| crystal | system | method | remark | relative TS energy ΔE$_{TS}$ (w.r.t. the gas-phase reactant and guest-free glass) [eV] |
|---|---|---|---|---|
| a-SiO$_{2}$ after densification | reaction Si-O + HF → Si-F + H-O of one molecule with one Si-O bond, lowest located in a site search for this bond type | PBE0-D3(BJ) on r2SCAN+rVV10 geometries | barely checked against measurements; the glass is a bond-switching model; probably about 0.2 eV too low, to judge by coupled cluster on molecules | 0.37 |